Computed values

Nb4W3 (0001) surface (R-3m), 13.0 Å thin film; DFT-PBEsol; γ_surf 3.44 J m-2